Computed values

- Y6Cd2AlGaS14 (P3): PET-MAD-S 1.6 (machine-learned potential) G_VRH 34.11 GPa, Hill-averaged Young's modulus 85.36 GPa, highest Γ-point phonon frequency of the simulation cell 462.6 1/cm, E_mix (ref. Y3CdAlS7 and Y3CdGaS7, both P63) -0.025 meV atom⁻¹, Poisson's ratio (Hill) 0.251, polycrystalline longitudinal sound velocity 4.928 km/s
- Sc5AlN6 (C2/m): PBE G_VRH 151.8 GPa, Hill-averaged Young's modulus 364.6 GPa
- Rh3Co7 (P3m1, trigonal): SevenNet-l3i5 (machine-learned potential) G_VRH 68.15 GPa, Hill-averaged Young's modulus 182.5 GPa, C11 292.1 GPa, C12 164.4 GPa, C13 118.2 GPa, C33 314.4 GPa
- AuTlGa (Imma, orthorhombic): PET-OMAD-S (machine-learned potential) G_VRH 12.14 GPa, Hill-averaged Young's modulus 34.35 GPa, highest Γ-point phonon frequency of the simulation cell 171.1 1/cm, Poisson's ratio (Hill) 0.415, polycrystalline longitudinal sound velocity 2.576 km/s, speed of sound (shear waves, polycrystal) 0.981 km/s
- Pt3Se4Te2 (C2/m): MACE-MPA-0 (machine-learned potential) G_VRH 17.42 GPa, Hill-averaged Young's modulus 46.56 GPa
- Y2AlIn5 (I4/mmm, tetragonal): PET-MAD-S 1.6 (machine-learned potential) G_VRH 31.95 GPa, Hill-averaged Young's modulus 80.92 GPa, highest Γ-point phonon frequency of the simulation cell 213.6 1/cm, E_mix (ref. YAl3 and YIn3, both Pm-3m) 22.68 meV atom⁻¹, Poisson's ratio (Hill) 0.266, polycrystalline longitudinal sound velocity 3.824 km/s
- aluminum antimonide: LDA G_VRH 30.59 GPa, Hill-averaged Young's modulus 77.69 GPa, C11 84.49 GPa, C12 42.25 GPa, C44 39.20 GPa, Poisson's ratio (Hill) 0.270; vs expt.: shear modulus = 32.5 GPa (isotropic average), Young's modulus = 83 GPa (polycrystal, 298 K), C11 = 87.69 GPa (zinc blende, 300 K), C12 = 43.41 GPa (single crystal, 298 K), C44 = 40.76 GPa (single crystal, 298 K), Poisson's ratio = 0.33 (zincblende)
- HfZrGe2O8 (I-4m2, tetragonal): MACE-MPA-0 (machine-learned potential) G_VRH 76.72 GPa, Hill-averaged Young's modulus 203.3 GPa, C11 329.7 GPa, C12 75.79 GPa, C13 137.7 GPa, C33 415.1 GPa
- Ca3Ag3As2P (P-6, hexagonal): PET-MAD-S 1.6 (machine-learned potential) G_VRH 40.52 GPa, Hill-averaged Young's modulus 100.8 GPa, highest Γ-point phonon frequency of the simulation cell 243.3 1/cm, E_mix (ref. CaAgP and CaAgAs, both P-62m) 0.225 meV atom⁻¹, Poisson's ratio (Hill) 0.244, polycrystalline longitudinal sound velocity 4.653 km/s
- Mg3ZnSn2Si2O12 (R3, rhombohedral): MACE-MPA-0+D3(BJ) (machine-learned potential) G_VRH 76.45 GPa, Hill-averaged Young's modulus 198.2 GPa, C11 327.0 GPa, C12 133.9 GPa, C13 75.52 GPa, C33 257.9 GPa
- Ni12Al2BiSb (Fmm2, orthorhombic): MACE-MPA-0 (machine-learned potential) G_VRH 56.11 GPa, Hill-averaged Young's modulus 151.1 GPa, highest Γ-point phonon frequency of the simulation cell 288.8 1/cm, E_mix (ref. Ni6AlBi and Ni6AlSb, both Pmm2) 0.463 meV atom⁻¹, Poisson's ratio (Hill) 0.347, polycrystalline longitudinal sound velocity 5.109 km/s
- BaSrZr2O6 (Pmn21, orthorhombic): SevenNet-l3i5 (machine-learned potential) G_VRH 75.47 GPa, Hill-averaged Young's modulus 192.5 GPa, highest Γ-point phonon frequency of the simulation cell 769.2 1/cm, E_mix (ref. SrZrO3 and BaZrO3, both Pnma) 11.88 meV atom⁻¹, Poisson's ratio (Hill) 0.276, polycrystalline longitudinal sound velocity 6.585 km/s
- Au3CuIn2 (P4mm, tetragonal): SevenNet-0 (machine-learned potential) G_VRH 8.37 GPa, Hill-averaged Young's modulus 24.39 GPa, C11 93.03 GPa, C12 89.75 GPa, C13 95.20 GPa, C33 165.1 GPa
- Hf3As2 (C2/m): SevenNet-l3i5 (machine-learned potential) G_VRH 48.69 GPa, Hill-averaged Young's modulus 130.0 GPa, highest Γ-point phonon frequency of the simulation cell 220.5 1/cm, Poisson's ratio (Hill) 0.335, polycrystalline longitudinal sound velocity 4.104 km/s, speed of sound (shear waves, polycrystal) 2.046 km/s
- RhNi4 (Immm, orthorhombic): MACE-MPA-0 (machine-learned potential) G_VRH 96.02 GPa, Hill-averaged Young's modulus 251.0 GPa, highest Γ-point phonon frequency of the simulation cell 234.4 1/cm, Poisson's ratio (Hill) 0.307, polycrystalline longitudinal sound velocity 6.003 km/s, speed of sound (shear waves, polycrystal) 3.167 km/s
- Zn5S2SeTe2 (Imm2): Stillinger-Weber (force field) G_VRH 28.58 GPa, Hill-averaged Young's modulus 76.91 GPa